Simulation summary

monoclinic Ru<sub>2</sub>Co<sub>2</sub>NiSi<sub>10</sub> [Cm, no. 8], +3% biaxial strain in the (001) plane / PBEsol / lattice constant a: 12.15 Å / b-axis lattice constant: 5.968 Å / lattice constant c: 8.246 Å / density ρ: 5.321 g cm⁻³ / average nearest-neighbor distance: 2.338 Å / shortest Co–X distance (X in the first shell): 2.317 Å
monoclinic Al<sub>7</sub>InN<sub>4</sub>P<sub>4</sub> [Cm, no. 8], +1% biaxial strain in the (010) plane / PBE / lattice constant a: 11.69 Å / b-axis lattice constant: 6.982 Å / lattice constant c: 8.446 Å / density ρ: 3.169 g cm⁻³ / average nearest-neighbor distance: 2.063 Å / shortest P–X distance (X in the first shell): 2.329 Å
tetragonal AgCu [P4/mmm, no. 123], -1.5% uniaxial strain along [001] / r2SCAN (remark: doubtful: the k-mesh, or the interpolation on it, may be too coarse) / lattice constant a: 2.792 Å / lattice constant c: 3.698 Å
rhombohedral SrAg<sub>4</sub>CTe [R3m, no. 160] / PBE / lattice constant a: 4.576 Å / lattice constant c: 24.93 Å / density ρ: 7.258 g cm⁻³ / average nearest-neighbor distance: 2.621 Å
monoclinic Sn<sub>4</sub>Ge<sub>9</sub>Si<sub>3</sub> [Cm, no. 8], -1% biaxial strain in the (100) plane / PBE / lattice constant a: 28.44 Å / b-axis lattice constant: 4.136 Å / lattice constant c: 7.183 Å / density ρ: 4.924 g cm⁻³ / average nearest-neighbor distance: 2.502 Å / shortest Sn–X distance (X in the first shell): 2.587 Å
hexagonal Cu<sub>3</sub>O<sub>2</sub>Se [P-6m2, no. 187], at 7.5 GPa / PBEsol / lattice constant a: 3.402 Å / lattice constant c: 15.14 Å / density ρ: 6.600 g cm⁻³ / average nearest-neighbor distance: 1.912 Å / shortest Se–X distance (X in the first shell): 1.828 Å / longest Se bond length in the first coordination shell: 1.828 Å
cubic Ti<sub>4</sub>C<sub>3</sub>N [Pm-3m, no. 221] / PBEsol / lattice constant a: 4.269 Å / density ρ: 5.155 g cm⁻³ / average nearest-neighbor distance: 2.134 Å
monoclinic La<sub>3</sub>YO<sub>6</sub> [Cm, no. 8], +2% biaxial strain in the (001) plane / PBEsol / lattice constant a: 13.90 Å / b-axis lattice constant: 3.935 Å / lattice constant c: 6.545 Å / density ρ: 6.351 g cm⁻³ / average nearest-neighbor distance: 2.335 Å / shortest Y–X distance (X in the first shell): 2.204 Å
monoclinic TiSi<sub>2</sub>O<sub>6</sub> [C2, no. 5], +2% biaxial strain in the (100) plane / PBEsol / lattice constant a: 9.353 Å / b-axis lattice constant: 5.064 Å / lattice constant c: 5.800 Å / density ρ: 2.419 g cm⁻³ / average nearest-neighbor distance: 1.647 Å / shortest O–X distance (X in the first shell): 1.626 Å
tetragonal MnCo<sub>3</sub> [P4/mmm, no. 123], +2% biaxial strain in the (001) plane / PBEsol / lattice constant a: 2.836 Å / lattice constant c: 5.573 Å / density ρ: 8.582 g cm⁻³ / average nearest-neighbor distance: 2.433 Å / shortest Co–X distance (X in the first shell): 2.423 Å / longest Co bond length in the first coordination shell: 2.462 Å
orthorhombic NiSn<sub>4</sub> [Ccce, no. 68] / PBEsol / lattice constant a: 6.262 Å / b-axis lattice constant: 11.42 Å / lattice constant c: 6.216 Å / density ρ: 7.971 g cm⁻³ / average nearest-neighbor distance: 2.687 Å
rhombohedral Zn<sub>3</sub>InGaO<sub>6</sub> [R3m, no. 160], at 15 GPa / PBE / lattice constant a: 3.239 Å / lattice constant c: 40.76 Å / density ρ: 6.411 g cm⁻³ / average nearest-neighbor distance: 1.943 Å / shortest Ga–X distance (X in the first shell): 1.870 Å / longest Ga bond length in the first coordination shell: 1.959 Å